r²SCAN predicts that ordered Ge0.5Sn0.25Si0.25P (I-4, tetragonal) has a theoretical density of 4.120 g/cm^3, a mean nearest-neighbour (NN) spacing of 2.370 Å, a unit-cell parameter a of 6.250 Å, a lattice constant c of 8.586 Å and a ⟨dNN⟩ (Ge site, 4-fold coordination) of 2.450 Å.